Computed values

At the ωB97X-D3(BJ) level, the product complex for the gas-phase abstraction reaction Al(C2H5)3 + O → Al(C2H4)(C2H5)2 + OH (2S+1 = 3) shows a C-H distance (bond that the reaction breaks) of 3.98 Å, a C-H Mayer bond order (bond that the reaction breaks) of 0.00, a O-H distance (bond that the reaction forms) of 0.96 Å and a O-H Mayer bond order (bond that the reaction forms) of 0.94.
According to ωB97X-D3(BJ), the transition state of the gas-phase abstraction V(N(CH3)2)4 + CH3 → V(CH3NCH2)(N(CH3)2)3 + CH4 (S = 1 pathway) has a C-H distance (breaking bond) of 1.26 Å, a C-H Mayer bond order (breaking bond) of 0.61, a C-H distance (forming bond) of 1.48 Å and a C-H Mayer bond order (forming bond) of 0.42.
At the ωB97X-D3(BJ) level, TS(Pt(CH3)2(CO)2 + O → Pt(CH2)(CH3)(CO)2 + OH, gas-phase abstraction) (S = 1 pathway) shows a C-H distance (breaking bond) of 1.26 Å, a C-H Mayer bond order (breaking bond) of 0.61, a O-H distance (forming bond) of 1.27 Å and a O-H Mayer bond order (forming bond) of 0.43.
At the ωB97X-D3(BJ) level, the gas-phase abstraction Rh(EtCp)(CO)2 + O → Rh(cyclo[C(CH2CH2)CHCHCHCH])(CO)2 + OH shows a C-H distance (reacting bond in the first reactant) of 1.10 Å, a C-H Mayer bond order (reacting bond in the first reactant) of 0.97, a Hirshfeld charge on the Rh in the first reactant of 0.21 e and a Hirshfeld charge on the C at the reaction site in the first reactant of -0.12 e.
According to ωB97X-D3(BJ), the transition state of the gas-phase abstraction Al(CH3CH(CH3)O)(CH3)2 + NH2 → Al(CH3CH(CH3)O)(CH2)(CH3) + NH3 (doublet PES) has a C-H distance (breaking bond) of 1.36 Å, a C-H Mayer bond order (breaking bond) of 0.51, a N-H distance (forming bond) of 1.40 Å and a N-H Mayer bond order (forming bond) of 0.35.
At the ωB97X-D3(BJ) level, the gas-phase reaction of Zr(N(CH3)2)4 with atomic hydrogen to form Zr(CH3NCH2)(N(CH3)2)3 and H2 shows a C-H distance (reacting bond in the first reactant) of 1.10 Å, a C-H Mayer bond order (reacting bond in the first reactant) of 0.95, a Hirshfeld charge on the Zr in the first reactant of 0.67 e and a Hirshfeld charge on the C at the reaction site in the first reactant of -0.07 e.
According to ωB97X-D3(BJ), the product complex of the gas-phase abstraction Ru(Me-amd)2(CO)2 + OH → Ru(CH3NC(CH2)NCH3)(Me-amd)(CO)2 + H2O (doublet; Me-amd: N,N'-dimethylacetamidinate) has a C-H distance (bond that the reaction breaks) of 3.54 Å, a C-H Mayer bond order (bond that the reaction breaks) of 0.00, a O-H distance (bond that the reaction forms) of 0.98 Å and a O-H Mayer bond order (bond that the reaction forms) of 0.99.
According to ωB97X-D3(BJ), the gas-phase abstraction SiH(CH3)3 + CF3 → SiH(CH2)(CH3)2 + CHF3 has a C-H distance (reacting bond in the first reactant) of 1.10 Å, a C-H Mayer bond order (reacting bond in the first reactant) of 0.93 and a Hirshfeld charge on the C at the reaction site in the first reactant of -0.24 e.
According to ωB97X-D3(BJ), the product complex for the gas-phase abstraction reaction Ta(CH3O)5 + O → Ta(CH3O)4(HCHO) + OH (2S+1 = 3) has a C-H distance (bond that the reaction breaks) of 2.54 Å, a C-H Mayer bond order (bond that the reaction breaks) of 0.05, a O-H distance (bond that the reaction forms) of 0.97 Å and a O-H Mayer bond order (bond that the reaction forms) of 0.93.
According to ωB97X-D3(BJ), the abstraction TS for Sn(CH3)4(g) + NH2(g) → Sn(CH2)(CH3)3(g) + NH3(g) (doublet PES) has a C-H distance (breaking bond) of 1.30 Å, a C-H Mayer bond order (breaking bond) of 0.56, a N-H distance (forming bond) of 1.30 Å and a N-H Mayer bond order (forming bond) of 0.52.
According to ωB97X-D3(BJ), the product complex of the gas-phase abstraction Cu(P(CH3)3)(acac) + O → Cu(P(CH2)(CH3)2)(acac) + OH (triplet; acac: acetylacetonate) has a C-H distance (bond that the reaction breaks) of 4.08 Å, a C-H Mayer bond order (bond that the reaction breaks) of 0.00, a O-H distance (bond that the reaction forms) of 0.96 Å and a O-H Mayer bond order (bond that the reaction forms) of 0.96.
At the ωB97X-D3(BJ) level, the reactant complex of the gas-phase abstraction Co(tmeda)Cl2 + CH3 → Co(CH3N(CH2)CH2CH2N(CH3)CH3)Cl2 + CH4 (triplet; tmeda: tetramethylethylenediamine) (remark: spin-contaminated) shows a C-H distance (bond that the reaction breaks) of 1.10 Å, a C-H Mayer bond order (bond that the reaction breaks) of 0.95, a C-H distance (bond that the reaction forms) of 2.90 Å and a C-H Mayer bond order (bond that the reaction forms) of 0.00.